Crystal & System & Theory & Remark & ¹⁷O quadrupolar coupling constant C_Q [MHz] & EFG tensor asymmetry \\
\hline
non-crystalline InGaZnO$_{4}$ & O atom (bonded to 1 Ga and 2 Zn; to 2 Ga and 2 Zn without the defect; 1.91 Å from the defect) at an O vacancy (charge +2; the missing O was bonded to 1 In, 1 Ga and 2 Zn; nearest metals Zn at 1.9 Å, Ga at 2.1 Å, Zn at 2.5 Å, In at 3.0 Å and Ga at 3.1 Å) & r2SCAN & such values missed their lab check; a learned potential made the glass & 5.56 & 0.59 \\